Simulation summary

We ran HSE06 on Lu₂Ni₂O₇ (space group Fd3̄m) and found that its formation energy is -2.08 eV/atom.